SiHCl2(ads) on C54-TiSi2(111) (Si-term., 10.3 Cl/nm² preadsorbed), 1.36 nm² cell
functional: rev-vdW-DF2
remark: the surface itself rearranges; the layer rearranges into a higher form than its reference, and a lower one may exist; an adsorbed state may be short-lived; the layer has a lower arrangement that the search missed; may include a further rebuilding of the surface
adsorbate net charge from Bader charge analysis: 0.00 e
change in work function due to adsorption: 0.05 eV
harmonic ν_max of the adsorbate: 2182 cm-1

SiMe3(OMe) adsorbed on dried amorphous SiO2, with strained, exposed Si and 1.4 free OH per nm², coverage 0.69 per nm², intact
functional: r2SCAN+rVV10
remark: one small patch, and a learned potential made the glass; the surface is metastable, as it has a lower form
Q_Bader(adsorbate), net: 0.05 e
shift in the local vacuum level above the surface upon adsorption: -1.20 eV